We ran harmonic transition-state theory on r²SCAN+rVV10//rev-vdW-DF2 on *MoOCl4 → *MoCl4 + *O on CO*-precovered Mo(321), 7.2 CO* nm⁻² (1.11 nm² of surface per periodic cell) (remark: the same calculation in rev-vdW-DF2 missed its lab check on clean surfaces' barriers; the layer rearranges into a higher form than its reference, and a lower one may exist; it may split as it lands; the saddle has no imaginary mode on a rigid slab; may be too fast, as any rise to the separated fragments isn't counted; further bonds break past the saddle) and found that its log10 of the forward rate constant in s⁻¹ (200 °C) is 10.2, its log10 of the forward rate constant in s⁻¹ (300 °C) is 10.6 and its log10 of the forward rate constant in s⁻¹ (400 °C) is 10.9.
We ran harmonic transition-state theory on optB88-vdW//rev-vdW-DF2 on the reaction Ir(C2H4)2(Cp)* → Ir(C2H4)2* + (Cp)* on Ir(211) precovered with 5.5 H per nm² (1.82 nm² of surface per periodic cell) (remark: the same calculation in rev-vdW-DF2 missed its lab check on clean surfaces' barriers; an adsorbate's ring lies on the surface, and has nearly left its metal; the barrier may be far too high, as the path may not begin at the reactant's lowest pose; may be too fast, as any rise to the separated fragments isn't counted) and found that its log10 of the forward rate constant in s⁻¹ (200 °C) is -1.1, its log10 of the forward rate constant in s⁻¹ (300 °C) is 1.2 and its log10 of the forward rate constant in s⁻¹ (400 °C) is 2.9.
When CH3CH(CH3)OH(ads) → CH3C(CH3)OH(ads) + H(ads) on Ru(0001) with 1.3 nm⁻² of preadsorbed hexafluoroacetylacetonate (1.59 nm² cell, hfac: hexafluoroacetylacetonate) is calculated with harmonic transition-state theory on RPBE//rev-vdW-DF2 (remark: may be too fast, as any rise to the separated fragments isn't counted), the log10 of the forward rate constant in s⁻¹ (200 °C) is 0.5, the log10 of the forward rate constant in s⁻¹ (300 °C) is 2.6 and the log10 of the forward rate constant in s⁻¹ (400 °C) is 4.1.
We ran harmonic transition-state theory on optB88-vdW//rev-vdW-DF2 on the elementary step H2O2* + * → OOH* + H* on Ni(111) (remark: the same calculation in rev-vdW-DF2 missed its lab check on barriers; only an estimate, as no saddle converged; a reactant or product has no intact minimum; further bonds break past the saddle) and found that its log10 of the forward rate constant in s⁻¹ (200 °C) is 8.3, its log10 of the forward rate constant in s⁻¹ (300 °C) is 8.9, its log10 of the forward rate constant in s⁻¹ (400 °C) is 9.4 and its log10 of the reaction probability per collision from the gas (300 °C) is -1.5.
We ran harmonic transition-state theory on rev-vdW-DF2 on the reaction Rh(acac)(CO)2* + H* → Rh(CO)2* + Hacac* on Rh(211) precovered with 11.2 H per nm² (1.78 nm² cell, Hacac: acetylacetone (enol), acac: acetylacetonate) (remark: this method missed its lab check on clean surfaces' barriers; the barrier may be too low, as DFT didn't follow the whole path; DFT didn't follow the whole path; may be too fast, as any rise to the separated fragments isn't counted) and found that its log10 of the forward rate constant in s⁻¹ (200 °C, per site at unit coverages) is 9.3, its log10 of the forward rate constant in s⁻¹ (300 °C, per site at unit coverages) is 10.0 and its log10 of the forward rate constant in s⁻¹ (400 °C, per site at unit coverages) is 10.5.
When the reaction ZrCpCl3* + AlH2* → ZrCpCl2* + AlH2Cl* on Al-terminated D023-ZrAl3(110) is calculated with harmonic transition-state theory on r²SCAN+rVV10//rev-vdW-DF2 (remark: the same calculation in rev-vdW-DF2 missed its lab check on barriers; the barrier may be too low, as DFT didn't follow the whole path), the log10 of the forward rate constant in s⁻¹ (200 °C, per site at unit coverages) is 9.1, the log10 of the forward rate constant in s⁻¹ (300 °C, per site at unit coverages) is 9.7, the log10 of the forward rate constant in s⁻¹ (400 °C, per site at unit coverages) is 10.1 and the log10 of the backward rate constant in s⁻¹ (300 °C, per site at unit coverages) is 3.5.
When the fragmentation of adsorbed MoOCl4 into adsorbed MoCl4 and one oxygen adatom on the Si-terminated (112) face of tetragonal MoSi2 with silicon predeposited at an areal density of 16.9 atoms/nm² (1.24 nm² of surface per periodic cell) is calculated with harmonic transition-state theory on RPBE//rev-vdW-DF2 (remark: the surface itself rearranges; the layer rearranges into a lower form than its reference; the layer has a lower arrangement that the search missed; counts from the reactant's rearranged layer; only an estimate, as no saddle converged), the log10 of the forward rate constant in s⁻¹ (200 °C) is 11.9, the log10 of the forward rate constant in s⁻¹ (300 °C) is 12.0, the log10 of the forward rate constant in s⁻¹ (400 °C) is 12.1 and the log10 of the backward rate constant in s⁻¹ (300 °C, per site at unit coverages) is -0.1.
We ran harmonic transition-state theory on RPBE//rev-vdW-DF2 on the reaction SiH4* → SiH3* + H* on Si-terminated MnP-type RhSi(011) (axes b < a < c) precovered with 4.4 PF3 per nm² (1.58 nm² cell) (remark: an adsorbed state may be short-lived; it may split as it lands; no saddle was found on the path; the reactant is unbound in this method, so this means little) and found that its log10 of the forward rate constant in s⁻¹ (200 °C) is 5.9, its log10 of the forward rate constant in s⁻¹ (300 °C) is 6.9 and its log10 of the forward rate constant in s⁻¹ (400 °C) is 7.7.
We ran harmonic transition-state theory on optB88-vdW//rev-vdW-DF2 on the reaction Co(iPr-amd)2* → Co(iPr-amd)* + iPr-amd* on Si-terminated CoSi2(111) precovered with 4.0 CH3 per nm² (1.49 nm² cell, iPr-amd: N,N'-diisopropylacetamidinate) (remark: the same calculation in rev-vdW-DF2 missed its lab check on clean surfaces' barriers; the surface itself rearranges; the program warned about an electronic state; a lower path may have been missed; DFT didn't follow the whole path; may be too fast, as any rise to the separated fragments isn't counted) and found that its log10 of the forward rate constant in s⁻¹ (200 °C) is -11.4, its log10 of the forward rate constant in s⁻¹ (300 °C) is -8.0, its log10 of the forward rate constant in s⁻¹ (400 °C) is -5.5 and its log10 of the reaction probability per collision from the gas (300 °C, if the layer doesn't block it) is -12.7.
When loss of one H atom from adsorbed CNH to the surface, forming CN* and H*, on Al-terminated NiAl(100) is calculated with harmonic transition-state theory on optB88-vdW//rev-vdW-DF2 (remark: the same calculation in rev-vdW-DF2 missed its lab check on barriers), the log10 of the forward rate constant in s⁻¹ (200 °C) is -1.7, the log10 of the forward rate constant in s⁻¹ (300 °C) is 1.0, the log10 of the forward rate constant in s⁻¹ (400 °C) is 2.9 and the log10 of the backward rate constant in s⁻¹ (300 °C, per site at unit coverages) is -0.7.
When the reaction HfNF2* → HfF2* + N* on Hf/N-terminated HfN(100) is calculated with harmonic transition-state theory on r²SCAN+rVV10//rev-vdW-DF2 (remark: the same calculation in rev-vdW-DF2 missed its lab check on barriers; the saddle has no imaginary mode on a rigid slab; a much lower path may exist), the log10 of the forward rate constant in s⁻¹ (200 °C) is -17.9, the log10 of the forward rate constant in s⁻¹ (300 °C) is -12.4, the log10 of the forward rate constant in s⁻¹ (400 °C) is -8.5 and the log10 of the backward rate constant in s⁻¹ (300 °C, per site at unit coverages) is 6.8.
When the dissociation of adsorbed Si2H6 into adsorbed SiH3SiH2 and H on the I-covered, Si-terminated TaSi2(10-12) surface (6.5 I nm⁻²) (1.53 nm² of surface per periodic cell) is calculated with harmonic transition-state theory on optB88-vdW//rev-vdW-DF2 (remark: the same calculation in rev-vdW-DF2 missed its lab check on clean surfaces' barriers; the surface itself rearranges; an adsorbed state may be short-lived; the layer rearranges into a higher form than its reference, and a lower one may exist; the search may have missed a lower arrangement of the layer), the log10 of the forward rate constant in s⁻¹ (200 °C) is -3.6, the log10 of the forward rate constant in s⁻¹ (300 °C) is -1.2, the log10 of the forward rate constant in s⁻¹ (400 °C) is 0.5 and the log10 of the backward rate constant in s⁻¹ (300 °C, per site at unit coverages) is 9.4.
When the AlH3Cl* → AlH3* + Cl* step on a η2-CuAl(001) slab with Al/Cu termination, Miller indices referred to axes b < c < a is calculated with harmonic transition-state theory on rev-vdW-DF2 (remark: this method missed its lab check on barriers; an earlier saddle may be higher), the log10 of the forward rate constant in s⁻¹ (200 °C) is 9.6, the log10 of the forward rate constant in s⁻¹ (300 °C) is 10.2, the log10 of the forward rate constant in s⁻¹ (400 °C) is 10.6 and the log10 of the backward rate constant in s⁻¹ (300 °C, per site at unit coverages) is 10.7.
When loss of one I atom from adsorbed AlHI2 to the surface, forming AlHI* and I*, on Al-terminated Ni2Al3(10-11) is calculated with harmonic transition-state theory on rev-vdW-DF2 (remark: this method missed its lab check on barriers), the log10 of the forward rate constant in s⁻¹ (200 °C) is 9.3, the log10 of the forward rate constant in s⁻¹ (300 °C) is 9.8, the log10 of the forward rate constant in s⁻¹ (400 °C) is 10.2, the log10 of the backward rate constant in s⁻¹ (300 °C, per site at unit coverages) is 8.6 and the log10 of the reaction probability per collision from the gas (300 °C) is 0.0.
When SiF2I2(ads) → SiF2I(ads) + I(ads) on Ti5Si3(0001) with mixed Si/Ti termination is calculated with harmonic transition-state theory on optB88-vdW//rev-vdW-DF2 (remark: the same calculation in rev-vdW-DF2 missed its lab check on barriers; the program warned about an electronic state; an adsorbate has partly split; it probably has a faster way to split), the log10 of the forward rate constant in s⁻¹ (200 °C) is 11.2, the log10 of the forward rate constant in s⁻¹ (300 °C) is 11.5 and the log10 of the forward rate constant in s⁻¹ (400 °C) is 11.7.
When the reaction RuCp2* → Ru(cyclo[CCHCHCHCH])(Cp)* + H* on Al-terminated RuAl(100) precovered with 22.3 Ru per nm² (1.61 nm² of surface per periodic cell) is calculated with harmonic transition-state theory on RPBE//rev-vdW-DF2 (remark: an adsorbate's ring lies on the surface, and has nearly left its metal; it may split as it lands; the program warned about an electronic state; the search may have missed a lower arrangement of the layer; may be too fast, as any rise to the separated fragments isn't counted), the log10 of the forward rate constant in s⁻¹ (200 °C) is 3.2, the log10 of the forward rate constant in s⁻¹ (300 °C) is 5.0 and the log10 of the forward rate constant in s⁻¹ (400 °C) is 6.3.